According to RPBE on rescaled rev-vdW-DF2 geometries, Ru in place of one N atom in the top plane of the TiN(100) surface (Ru shifts off the site during geometry optimization) (remark: the same calculation in rev-vdW-DF2 missed its lab check on pure metals) has a substitution energy (Ru taken from solid Ru, N returned to gaseous NH3 minus 3/2 H2) of 2.67 eV and a segregation energy E$_{seg}$ with respect to the same type of site at a depth of 4.3 Å (negative if this site is favoured) of -4.03 eV. According to r²SCAN+rVV10//rev-vdW-DF2, F_ad on Cu(111) (remark: the same calculation in rev-vdW-DF2 missed its lab check on binding energies) has an adsorption Gibbs free energy ΔG$_{ads}$(T, p) at T = 200 °C and p = 10 Pa, harmonic approximation of -3.13 eV, an adsorption Gibbs free energy ΔG$_{ads}$(T, p) at T = 300 °C and p = 10 Pa, harmonic approximation of -2.92 eV and an adsorption Gibbs free energy ΔG$_{ads}$(T, p) at T = 400 °C and p = 10 Pa, harmonic approximation of -2.72 eV.